Calculated properties

(0001) face of beta-Si3N4 bearing 6.0 NH2 and 6.0 NH species per square nanometre, Ta atom (in a molecule with no bond to the surface; bonded to 5 N) of intact adsorbed Ta(NMe2)5, adsorbed at an areal density of 0.67/nm²
functional: PBEsol ΔSCF on r2SCAN+rVV10 geometries
remark: its lab check passed, but had no case like this; its calibration, in a metal, may not carry over; less sure for a transition metal in a compound
EB(Ta 4f7/2) (adsorbate-free surface E_vac = 0, calibrated to one experimental line): 28.12 eV

bare cubic TaN(100), distorted, surface Ta atom (bonded to 5 N, and to C of the adsorbate; 0.5 Å below the adsorbate-free surface's top heavy atom; one of 2 alike) beside intact adsorbed C2H4, coverage 0.65 per nm²
functional: RPBE ΔSCF on r2SCAN+rVV10 geometries
remark: its lab check passed, but had no case like this; the thin slab distorts; the surface is metastable, as it has a lower form; the slab is probably too thin, so it may be 0.4 eV off; its calibration, in a metal, may not carry over
BE(Ta 4f7/2) relative to the Fermi edge with single-line experimental calibration: 23.49 eV

bare Ta(110) slab, surface Ta atom (bonded to 10 Ta, and to 2 C and W of the adsorbate; 0.1 Å above the adsorbate-free surface's top heavy atom) beside reacted W(CO)6 (split into C5O5W (on Ta) and CO (on Ta)), adsorbed at an areal density of 0.81/nm²
functional: r2SCAN ΔSCF on r2SCAN+rVV10 geometries
remark: its lab check passed, but had no case like this; other products may be lower
BE(Ta 4f7/2) relative to the Fermi edge with single-line experimental calibration: 22.32 eV
tantalum 4f7/2 core-electron binding energy shift (ΔCEBE) from the same level in the substrate: 0.76 eV
initial-state component of the Ta 4f7/2 binding energy shift with respect to the substrate line: 0.68 eV
final-state relaxation term in BE(Ta 4f7/2) − BE(substrate Ta 4f7/2): 0.08 eV